At the DFT (LDA) level, the neutral point defect Va(N) in dimolybdenum nitride (Mo2N) (Pmmn, #59) (24-atom host supercell, N-rich regime) (remark: doubtful: it includes the strain energy of another functional's geometry) shows a ΔEf of 2.9 eV.

At the DFT (r2SCAN) level, the point defect Li(Zn) (site 1 of 2) in Cu13Zn3 (P-6m2, #187) (substituted fraction x = 1/9) shows a length of lattice vector a of 5.108 Å, a unit cell dimension c of 8.326 Å, a mean dopant-site bond length (CN = 12) of 2.557 Å and a relative change in volume per atom of -0.214 %.

At the hybrid DFT (HSE06) level, the (10-10) surface of V2Fe (P-3m1, #164) (14.0 Å thin film) shows a calculated bandgap energy of 0.0 eV.

According to r²SCAN+D3(BJ)-ATM, the point defect Sb(Ag) in AgNCO (P21/m, #11) (substituted fraction x = 1/8) has a calculated widest band gap in the vicinity of the Fermi level of 1.163 eV and a calculated electronic gap between occupied and empty levels of 0.641 eV.

According to PET-OMat-S (machine-learned potential), CrRu5 (P-62m) has a ΔHf of 0.0 eV per atom.

According to SCAN+rVV10, the point defect Bi(S) (site 1 of 2) in SrCa5S6 (C2/m, #12) (substituted fraction x = 1/18) (remark: doubtful: it includes the strain energy of another functional's geometry) has a substitutional energy of 5.3 eV.

At the DFT-PBEsol level, the neutral point defect Mn(W) in WCrMn4 (F-43m, #216) (24-atom simulation cell) (remark: doubtful) shows a cell spin magnetic moment of 0.064 μB.

At the hybrid DFT (HSE06) level, the (10-10) surface of TiNb2Ru3 (P-3m1) (7.6 Å film) (remark: doubtful: it includes the strain energy of another functional's geometry) shows a surface energy σ of 2.5 J/m².

According to PET-OMat-S (machine-learned potential), Ta4AuC2As (P-6m2) has a G_VRH of 97.70 GPa, a VRH Young's modulus of 253.1 GPa, an elastic stiffness c11 of 320.0 GPa, an elastic stiffness c12 of 121.7 GPa, an elastic stiffness c13 of 161.0 GPa and an elastic stiffness c33 of 331.9 GPa.

At the v2-sregTM level, HfTiMoCo (F-43m, #216) shows a DOS within ~0.4 eV of EF of 0.924 states/eV per atom.

According to DFT (r2SCAN), the (100) surface of Fe2Co5Si (Pbam) (4.8 Å film) has a mean NN distance of 2.343 Å, a vertical distance between the film's topmost and bottommost nuclei of 4.152 Å and a smallest interatomic separation of 2.311 Å.

According to DFT (r2SCAN), the neutral point defect Va(Ba) in BaCuSnSb (P21/m, #11) (32-atom simulation cell) has an average outward breathing displacement of the defect's nearest neighbours of -0.041 Å and a maximum host-atom displacement of 0.129 Å.

At the hybrid DFT (HSE06) level, the point defect Na(Ti) in NiAs-type titanium monoselenide (substituted fraction x = 1/18) (remark: doubtful: it includes the strain energy of another functional's geometry) shows a substitutional energy of 0.9 eV.

According to DFT-PBEsol, the neutral point defect Va(Ir) in HfZrIr4Zn2 (P4/mmm, #123) (32-atom supercell, referenced to the pure elements) has a ΔEf of 1.5 eV.

According to hybrid DFT (HSE06), the point defect Ag(Mg) in MgHgTe2 (P3m1, #156) (substituted fraction x = 1/9) (remark: doubtful: it includes the strain energy of another functional's geometry) has a substitutional energy of 2.5 eV.

According to r²SCAN+rVV10, the (11-20) surface of KZnP (P-6m2) (6.0 Å film) has a calculated bandgap energy of 1.2 eV.